First-principles data

We ran r2SCAN on indium at the coincidence-lattice interface of copper (111) with the titanium-terminated (111) face of TiN (one impurity atom per 0.66 nm², near-coincidence match of 4:3 surface cells, in-plane rotation 30°, misfit accommodated by straining TiN -2.4% and -2.4%) (remark: not checked against measurements; an idealized interface, with no sites tried inside the TiN) and found that its segregation energy from a substitutional site in bulk Cu (negative if bound) (most stable site) is -0.15 eV.

When Ru at the Cu(111)/Ta2N(0001) coincidence interface (trigonal Ta2N, Ta-terminated) (solute substitution for Cu at a distance of 3.1 Å from the interface plane, one solute per 0.72 nm², 13:9 surface-cell coincidence, 13.9° rotation, strain on Ta2N -1.2% and -1.2%) is calculated with r2SCAN (remark: not checked against measurements; an idealized interface, with no sites tried inside the Ta2N), the segregation energy from a substitutional site in bulk Cu (negative if bound) is -0.05 eV.

We ran r2SCAN on Ru segregated at the Σ5 (310)[001] symmetric tilt grain boundary in fcc Cu (solute replacing Cu at 2.1 Å from the GB plane, coverage of 1 atom per 0.81 nm²) (remark: this method missed its lab check) and found that its segregation energy from a substitutional site in bulk Cu (negative if bound) is -0.06 eV.

We ran r2SCAN on Al at the coincidence-site-lattice interface Cu(111)/bcc Ta(110) (occupying the Cu lattice site 3.2 Å from the boundary plane, 0.78 nm² of interface per impurity atom, 14:10 surface cell coincidence, in-plane misorientation 10.2°, Ta slab strained by 3.1% and -2.7%) (remark: not checked against measurements; an idealized interface, with no sites tried inside the Ta) and found that its segregation energy from a substitutional site in bulk Cu (negative if bound) is -0.07 eV.

When Ti at the coincidence interface of Cu(111) with C-terminated 3C-SiC(-1-1-1) (one solute atom per 0.72 nm², matched at 13:9 surface cells, rotated by 13.9°, SiC strained by -1.4% and -1.4%) is calculated with RPBE (remark: not checked against measurements; an idealized interface, with no sites tried inside the SiC), the segregation energy from a substitutional site in bulk Cu (negative if bound) (most stable site) is -1.82 eV.

When interfacial Mn at coincident Cu(111)/w-AlN(0001) (Al-terminated) (one impurity atom per 0.72 nm², near-coincidence match of 13:9 surface cells, in-plane rotation 13.9°, misfit accommodated by straining AlN -2.2% and -2.2%) is calculated with r2SCAN (remark: not checked against measurements; an idealized interface, with no sites tried inside the AlN), the segregation energy from a substitutional site in bulk Cu (negative if bound) (most stable site) is -0.08 eV.

When Sn at the Cu(111)/TaN(0001) coincidence interface with Ta-terminated WC-type TaN (one impurity atom per 0.66 nm², near-coincidence match of 4:3 surface cells, in-plane rotation 30°, misfit accommodated by straining TaN -0.6% and -0.6%) is calculated with RPBE (remark: not checked against measurements; an idealized interface, with no sites tried inside the TaN), the segregation energy from a substitutional site in bulk Cu (negative if bound) (most stable site) is -0.17 eV.

When Fe at the coincidence interface of Cu(111) with β-Si3N4(0001) (most stable interstitial site, one solute atom per 0.50 nm², matched at 9:1 surface cells, rotated by 0°, Si3N4 strained by -0.3% and -0.3%) is calculated with r2SCAN (remark: not checked against measurements; an idealized interface, with no sites tried inside the Si3N4), the segregation energy from a substitutional site in bulk Cu (negative if bound) is 0.35 eV.

We ran r2SCAN on Ru at the coincidence interface of Cu(111) with Ru(0001) (areal solute density 1/0.72 nm⁻², commensurate 13:12 surface cells, θ = 16.1°, ε(Ru) = -2.7%, -2.7%) (remark: not checked against measurements; an idealized interface, with no sites tried inside the Ru) and found that its segregation energy from a substitutional site in bulk Cu (negative if bound) (most stable site) is -0.40 eV.

We ran r²SCAN+rVV10 on Ru at the coincidence interface of Cu(111) with two sheets of graphene (substituting on the most compressed Cu site, one solute atom per 0.66 nm², matched at 12:13 surface cells, rotated by 16.1°, graphene strained by -1.5% and -1.5%) (remark: not checked against measurements; an idealized interface, with no sites tried inside the graphene) and found that its segregation energy from a substitutional site in bulk Cu (negative if bound) is 0.15 eV.